Calculated properties

Within DFT (r2SCAN), the V_W–Ta_W pair in α-W (in the energetically most favorable arrangement on its migration route) (remark: the same calculation in PBEsol missed its lab check) is found to have a V_rel of -3.8 Å^3.
An ordered monolayer of C6H6O (R-OH → RO* + ½ H2, R = phenyl) on pristine Rh(111) was studied in rev-vdW-DF2 (remark: this kind of calculation missed its lab check; at one density or more, a ring has leant over, and binds through its carbons), where its coverage Γ of lowest E per molecule (tested at 3.22, 4.02 and 4.6) equals 4.02 molecules/nm².
La migration by the vacancy mechanism in Nb2N (P-31m) (on Nb's site, paired with a vacancy of Nb) was studied in DFT (r2SCAN) (remark: this method missed its lab check), where its diffusion activation energy at constant vacancy concentration equals 2.76 eV.
Within optB88-vdW//rev-vdW-DF2, the reaction Si3H8* → SiH3SiHSiH3* + H* on Si-terminated NbSi2(10-12) precovered with 7.8 CH3O per nm² (1.53 nm² cell) (remark: the same calculation in rev-vdW-DF2 missed its lab check on clean surfaces' barriers; the surface itself rearranges; an adsorbed state may be short-lived; it may split as it lands; the barrier may be too low, as DFT didn't follow the whole path) is found to have a reaction barrier measured from the adsorbed reactant of 1.94 eV.
Within hybrid DFT (HSE06), a C_La center in cubic La2O3 (No. 206) (Wyckoff position 24d, coordinated by 6 O at an average distance of 2.45 Å) (remark: a lower state may be missing; this method missed its lab check) is found to have a most positive stable charge of 1 e and a lowest stable charge state of -1 e.
A Br_i center in alpha-quartz GeO2 (in the energetically most favorable arrangement on its migration route) was studied in hybrid DFT (HSE06) (remark: not checked against measurements), where its relaxation volume for q = +1, EF at the VBM equals 24.3 Å^3 and its charge-state +1 relaxation volume, Fermi level pinned to the conduction band edge equals 33.3 Å^3.
the second transition state (TS2) of Si–Ge bond oxidation by the HO2⁻ anion in water, SiH2(GeH3)–GeH3 SiGe model cluster (6 further explicit waters, etchant at 1 mol/L, multistep oxidation; at this point: Ge-O forms, Si-Ge breaks, O-O breaks and H transfer) was studied in B3LYP-D4/C-PCM, where its d(Si–Ge) for the bond to the leaving group equals 2.608 angstrom and its magnitude of the imaginary wavenumber equals 464 cm^-1.
Within r²SCAN+rVV10 on rescaled rev-vdW-DF2 geometries, in-diffusion of H at ferromagnetic Co(0001) (adsorbed hydrogen at 14.7 atoms per nm² (7 per cell), only the most loosely bound atom below the surface, moving from its most favorable site at most 2.15 Å deep to the most favorable one between 2.15 and 4.3 Å deep) (remark: not checked against measurements) is found to have a ZPE-uncorrected overall barrier of 0.67 eV.
Within LAK on r²SCAN geometries, an O atom (bonded to 3 Zn; to 1 In and 3 Zn without the defect; 3.37 Å from the defect) at an O vacancy (charge 0; the missing O was bonded to 1 Ga and 3 Zn; nearest metals Ga at 1.4 Å, Zn at 1.7 Å, Zn at 1.7 Å, Zn at 2.3 Å and Zn at 3.3 Å) in In-Ga-Zn oxide (amorphous, 1:1:2 metal atomic ratio) (remark: such values missed their lab check; a learned potential made the glass; the sign means little, as η is near 1) is found to have a nuclear quadrupole coupling constant C_Q of ¹⁷O of -1.67 MHz.
the acid dissociation [Sn(SO4)(H2O)3] ⇌ [Sn(SO4)(OH)(H2O)2]⁻ + H⁺ in water (ligand, in any protonation state: sulfate) was studied in ωB97M-V/SMD//B3LYP-D4 with 12 explicit outer waters (remark: this method missed its lab check; the method's mean absolute error on like measurements is 1.6 log units), where its negative base-10 logarithm of the acid dissociation constant at 25 °C equals 3.2 and its standard Gibbs free energy change for the reaction at 25 °C equals 18.2 kJ/mol.
Within HSE06 ΔSCF on r²SCAN+rVV10 geometries, a Cl atom (bonded to Si, and to Hf of the surface) of intact adsorbed SiMe3Cl on am-HfO2 with a surface F concentration of 6.7 at./nm² (adsorbate coverage of 0.84 per nm²) (remark: not checked against measurements; one small patch, and a learned potential made the glass; the surface is metastable, as it has a lower form) is found to have a Cl 2p3/2 XPS chemical shift from Cl bound to Si in gas-phase chlorotrimethylsilane (TMSCl) of 0.48 eV.
An ordered monolayer of the aminosilane C16H34F3NSi (O-H* + R-SiMe2(NMe2) → O-SiMe2R* + HNMe2, R = 12,12,12-trifluorododecyl) on 4H-SiC(0001), with one OH on each top Si atom was studied in rev-vdW-DF2 (remark: this kind of calculation missed its lab check; on the hexagonally stacked one of this polytype's two terraces; at one density or more, the reference surface relaxed to a lower form), where its coverage Γ of lowest E per molecule (tested at 2.04, 2.44 and 3.05) equals 2.04 molecules/nm².
the transition state of the gas-phase protolysis Rh(CH2CHCH2)(CO)2 + PH3 → Rh(PH2)(CO)2 + CH3CHCH2 (singlet path, step 2 of 2) was studied in ωB97X-D3(BJ), where its magnitude of the imaginary wavenumber equals 817 cm^-1, its bond length d_Rh–H of the additional bond between the two reacting species equals 1.60 angstrom, its Mayer bond order of the extra rhodium–hydrogen bond connecting the two reactant fragments equals 0.58 and its Σq_Hirshfeld (atoms of reactant 1) equals 0.21 e.
the bond-breaking step H2O* → OH* + hydrogen adatom on iridium (111) with a preadsorbed CH2CHCH2 density of 2.9 nm⁻² (cell cross-section 1.03 nm^2) was studied in optB88-vdW//rev-vdW-DF2 (remark: not checked against measurements), where its reaction energy with each species adsorbed separately equals -0.01 eV.
Hf(cyclo[CCHCHCHCH])Cp adsorbed on Si-terminated HfSi(210) (axes b < c < a) was studied in rev-vdW-DF2, where its d(Hf_ads–Si_surf), shortest equals 2.67 angstrom, its d_min(Hf_ads-Hf_surf) equals 3.29 angstrom, its d(C_ads–Hf_surf), shortest equals 2.52 angstrom, its d(H_ads–Hf_surf), shortest equals 2.21 angstrom, its d(C_ads–Si_surf), shortest equals 1.92 angstrom and its longest Hf–C bond in the adsorbed species equals 2.79 angstrom.
Sc- and Mo-codoped o-ZrO2 (Pca2₁), Sc at 12.5% and Mo at 6.25% of the cation sublattice (at zero stress, single quasirandom Zr26Sc4Mo2O64 supercell without domain walls, tensor axes: 1 long axis, 3 along P (P = 0 in fluorite)) was studied in DFT-PBEsol (remark: not checked against measurements), where its piezoelectric coefficient e33 equals -1.88 C/m², its piezoelectric coefficient e31 equals -2.35 C/m², its piezoelectric coefficient e32 equals -2.12 C/m², its piezoelectric coefficient e15 equals -0.43 C/m² and its piezoelectric coefficient e24 equals 0.71 C/m².
Within HSE06 + one-dimensional multiphonon theory, the V_O–Mg_Hf pair in ordered Hf0.5Zr0.5O2 (No. 7) (O site, 2 Hf + 1 Zr neighbours at a mean 2.11 Å, net moment 0 μB at charge 0 and 1 μB at charge -1) (remark: from an extrapolated curve; near or past the s-wave limit, so it only shows fast capture; such values missed their lab check badly, and real capture can be far faster) is found to have an electron capture cross section by direct multiphonon emission at 300 K for the defect in charge state 0 of 3.1e-14 cm², an electron capture cross section by direct multiphonon emission at 150 K for the defect in charge state 0 of 4.7e-14 cm², an electron capture cross section by direct multiphonon emission at 450 K for the defect in charge state 0 of 2.4e-14 cm², an electron trapping coefficient at 300 K via direct multiphonon emission, trap charge state 0 prior to capture of 2.7e-07 cm³/s and an activation energy of the electron capture cross-section near 300 K, charge state 0 of -0.02 eV.
MeNH2 adsorbed on bare monoclinic ZrO2(-111) (coverage 0.75 per nm², intact) was studied in RPA+rSE@PBEsol//r²SCAN+rVV10 (remark: not checked against measurements), where its E_slab+ads − E_slab − E_ads,free equals -1.50 eV.
the reaction AlH(CH3)2Cl* → AlH(CH3)Cl* + CH3* on Al/Cu-terminated η2-CuAl(001) (axes b < c < a) was studied in harmonic transition-state theory on optB88-vdW//rev-vdW-DF2 (remark: the same calculation in rev-vdW-DF2 missed its lab check on barriers), where its log10 kf(200 °C) in s⁻¹ equals 8.4, its log10 kf(300 °C) in s⁻¹ equals 8.9, its log10 kf(400 °C) in s⁻¹ equals 9.3 and its lg(k_rev/s⁻¹) at 300 °C, site-normalised, unit coverages equals 6.3.
Cleavage through a sheet of La on Cu sites in the (100) plane of Cu (Fm-3m) (3.92 La per nm² or 1 per 4 primitive cells of the plane, neutral cell, cut between atomic planes 1.79 Å apart) was studied in r²SCAN+rVV10 on r²SCAN geometries (remark: not checked against measurements), where its rigid ΔW_sep per La atom (doped minus pure crystal) equals -1.57 eV, its maximum traction under rigid separation (estimated at the r2SCAN peak-traction opening) equals 17.6 GPa and its estimated change in peak cohesive stress (σ_max − σ_max,pure)/σ_max,pure at the r2SCAN peak-traction opening equals -30.2 %.
Within RPBE at r²SCAN's lattice, an O_i center in cubic O3Y2 (No. 206) (charge +1, C1 symmetry, local vibrational mode: the only one, mainly a stretch of O-O) (remark: its lab check passed, but had no case like this) is found to have a harm. freq. of 973 cm^-1.
An O atom (bonded to 2 In and 1 Ga; 2.59 Å from the defect) at an O vacancy holding one H (charge -1; as H on metal; the missing O was bonded to 2 In and 1 Ga; nearest metals Ga at 1.5 Å, In at 1.8 Å, In at 2.3 Å, Ga at 3.0 Å and Ga at 3.3 Å) in amorphous oxide of In and Ga in the atomic ratio 1:1 was studied in DFT (r2SCAN) (remark: not checked against measurements; a learned potential made the glass; it may ionize in a larger cell; metals trap two of the electrons, and in HSE06 such forms are almost never as stable as charge +1; without the cell's charged background, about 0.2 eV higher per unit of positive charge; with the core hole its sign may differ), where its initial-state O 1s core-level binding energy shift relative to the O average in the defect-free film equals -0.16 eV and its ΔEB(O 1s, initial state) with respect to the same site in the defect-free cell equals 0.01 eV.
Within DFT (r2SCAN), an O atom (bonded to 1 In and 2 Ga; 3.08 Å from the defect) at an O vacancy holding one H (charge +1; as H on metal; the missing O was bonded to 1 In and 2 Ga; nearest metals Ga at 1.8 Å, In at 1.9 Å, Ga at 2.8 Å, Ga at 3.3 Å and Ga at 3.4 Å) in amorphous In-Ga-Zn oxide (In:Ga:Zn = 2:3:1) (remark: such values missed their lab check; a learned potential made the glass) is found to have a nuclear quadrupole coupling constant C_Q of ¹⁷O of 5.17 MHz and an EFG asymmetry parameter η of 0.84.
Within binary-encounter-Bethe (BEB) theory on G0W0 levels//ωB97X-D3(BJ), gaseous NiI(NH2) (name: amidoiodonickel) (remark: not checked against measurements) is found to have a total electron ionization (EI) cross-section maximum of 11.6 Å² and an electron energy at the ionization cross section maximum of 70 eV.
Within DFT (r2SCAN), an O atom (bonded to 3 Ga at 1.87 to 1.88 Å) in amorphous oxide of In and Ga in the atomic ratio 1:5 (melt-quench model no. 3, without defects) (remark: such values missed their lab check; a learned potential made the glass) is found to have a nuclear quadrupole coupling constant C_Q of ¹⁷O of 6.12 MHz and an EFG asymmetry parameter η of 0.36.
Within r²SCAN with HSE06 band edges, Pt on Al's site in ScAl7N8 (Cm) (an ordered alloy, on the 2a site with 4 N neighbours at a mean 1.91 Å, with the pure elements as reservoirs) (remark: not checked against measurements) is found to have a defect formation energy at mid-gap of 7.16 eV and a preferred defect charge q with the electron chemical potential at mid-gap of 0.00 e.
Within DD-PBE0 + transition-state theory with r²SCAN prefactors, H at an interstitial site in amorphous In-Ga-Zn oxide (In:Ga:Zn = 1:3:6 at. ratio) (154-atom cell, configuration 7) (remark: a learned potential made the glass; the activation energy is too high, to judge by measurements) is found to have a log₁₀(D / cm² s⁻¹) in charge state +1 at 100 °C of -15.9, a log₁₀(D / cm² s⁻¹) in charge state +1 at 200 °C of -12.8, a log₁₀(D / cm² s⁻¹) in charge state +1 at 300 °C of -10.8 and a log₁₀(D / cm² s⁻¹) in charge state +1 at 400 °C of -9.4.
Within rev-vdW-DF2, the reaction Ru(C6H6)(chd)* → Ru(C6H6)* + chd* on Ru(10-15) precovered with 11.8 H per nm² (1.69 nm² cell, chd: 1,3-cyclohexadiene) (remark: DFT didn't follow the whole path) is found to have a length of the breaking Ru-C bond in the transition state of 2.75 angstrom, a transition-state imaginary-mode wavenumber with immobile slab atoms, sign dropped of 44 cm^-1, a net atomic Bader charges summed over the adsorbate in the transition state of -0.41 e and a ZPE difference between transition state and initial state of -0.03 eV.
Zn on Si's site next to interstitial Co in diamond cubic Si (Fd-3m) (net spin 0 μB at charge +1 and 1 μB at charge 0) was studied in DFT (r2SCAN) (remark: the spin is unsure; may be a broken-symmetry spin state; one charge would lose its carrier to a band; such values missed their lab check), where its effective vibrational energy ħΩ of the charge +1 state along the +1/0 configuration coordinate equals 16 meV, its Franck–Condon energy EFC in final charge state 0, from the ground-state geometry of initial charge state +1 equals 0.04 eV, its electron–phonon coupling strength (Huang–Rhys factor) in charge state 0, from the geometry of charge state +1 equals 1.9 and its effective vibrational energy ħΩ of the charge 0 state along the +1/0 configuration coordinate equals 18 meV.
Within HSE06 on r²SCAN geometries, a Zn atom (bonded to 4 O; 2.44 Å from the defect) (the higher in coupling of 2 such) at interstitial H (charge +1; as a hydroxyl; nearest metals Zn at 2.4 Å, Zn at 2.4 Å, Zn at 2.5 Å, Zn at 2.6 Å and Zn at 2.8 Å) in amorphous oxide of Ga and Zn in the atomic ratio 1:5 (remark: such values missed their lab check; a learned potential made the glass; includes a lasting rearrangement of the glass) is found to have a ⁶⁷Zn quadrupolar coupling constant C_Q of 22.3 MHz.
SiH3Cl* → SiH3* + Cl* on CoSi2(111), Si-terminated, 3.6 CO nm⁻² precoverage (cell cross-section 1.12 nm^2) was studied in harmonic transition-state theory on rev-vdW-DF2 (remark: this method missed its lab check on clean surfaces' barriers), where its log10 kf(200 °C) in s⁻¹ equals 3.1, its log10 kf(300 °C) in s⁻¹ equals 4.6, its log10 kf(400 °C) in s⁻¹ equals 5.6, its lg(k_rev/s⁻¹) at 300 °C, site-normalised, unit coverages equals 1.8 and its log10 of the reactive uptake coefficient at 300 °C, excluding site blocking by the layer equals -7.4.
a Ga vacancy near the interface of a HfO2 layer on a GaN(0001) substrate (0.9 Å into GaN from interface 1, Ga-face GaN (0001) / HfO2, mixed 3 N, 1 O coordination) was studied in hybrid DFT (HSE06) (remark: one site in one model; a metastable level; includes a wider rearrangement of the stack; this method missed its lab check; includes rebonding), where its vertical trap level above EV of GaN, charge state 0 → -1 equals 3.81 eV, its relaxation energy after the vertical transition from charge 0 to -1 equals 2.34 eV, its vertical trap level above EV of GaN, charge state -1 → 0 equals 0.33 eV, its relaxation energy after the vertical transition from charge -1 to 0 equals 1.14 eV and its ΔQ (0/-1) equals 35.6 amu^½ Å.